DFT-r2SCAN run on La2Mn2O3Se2 (I4/mmm) (remark: not the ground state) finished: net spin moment = 1.11 Bohr magnetons per atom
DFT-HSE06 run on Mg2MnSe3 (Imm2), (100) surface, 6.3 Å film (remark: not the ground state) finished: net spin moment = 0.83 Bohr magnetons per atom
DFT-PBEsol run on HfSc2Ru2Ga (I4/mmm) finished: speed of sound (longitudinal, polycrystalline) = 5.138 km s⁻¹, transverse sound velocity v_t of the polycrystalline aggregate = 2.820 km s⁻¹, Debye temperature (elastic) = 365.7 K
HISS+SOC run on CaPdBN (P4/nmm) finished: computed widest gap in the density of states around E_F = 0.361 eV, computed electronic gap between occupied and empty levels = 0.361 eV
TM run on RbInPo(001) (Cmcm), 8.3 Å thick film (remark: doubtful: it includes the strain energy of another functional's geometry) finished: γ_surf = 0.33 J m-2
SG4 run on Nb3S4 (P63/m), Zr substituting for Nb, 1 in 12 (remark: doubtful: it includes the strain energy of another functional's geometry) finished: substitution energy E_sub = -0.87 eV
DFT (LDA) run on MgCd3S2Te2 (Cm) finished: computed band gap = 0.63 eV
DFT-r2SCAN run on FeNi6 (R-3), (10-11) surface, 8.2 Å film finished: mean nearest-neighbour (NN) spacing = 2.392 Å, separation of the film's two opposite outermost atomic planes = 7.399 Å, shortest interatomic distance = 2.341 Å
DFT-PBEsol run on Ga3AlPAs3 (Pmm2) finished: electron band mass = 0.07 mₑ
HSE06+D3 run on InGaSe2 (Imm2), 2D sheet, 1 ML finished: computed minimum direct band gap = 2.623 eV
PET-OMAD-S (machine-learned potential) run on CuIn2Sn2 (C2/c) finished: ΔH_f = -0.01 eV per atom
HISS run on Al (I4/mmm) finished: electronic DOS in a window of about ±0.4 eV centered on the Fermi energy = 0.324 states/eV per atom